| formula | space group | functional | result |
|---|---|---|---|
| Cs2LiIr(CN)6 | Fm-3m | r2SCAN | elastic constant (C11) 51.4 GPa; elastic constant (C12) 16.2 GPa; elastic constant (C44) 1.5 GPa |
| CaCu2Ga2 | I4/mmm | r2SCAN | elastic constant (C11) 131 GPa; elastic constant (C12) 32.4 GPa; elastic constant (C13) 66.5 GPa; elastic constant (C33) 111 GPa; elastic constant (C44) 39.2 GPa; elastic constant (C66) 27.9 GPa |
| CsCu4S3 | P4/mmm | r2SCAN | elastic constant (C11) 99.5 GPa; elastic constant (C12) 15.7 GPa; elastic constant (C13) 38.8 GPa; elastic constant (C33) 70.3 GPa; elastic constant (C44) 25.3 GPa; elastic constant (C66) 15.3 GPa |
| C9H4MnN2O4 | P21/c | r²SCAN+rVV10 | elastic constant (C44) 13.3 GPa; elastic constant (C55) 30.0 GPa; elastic constant (C66) 29.4 GPa; elastic constant (C15) 24.4 GPa; elastic constant (C25) 7.4 GPa; elastic constant (C35) 31.7 GPa |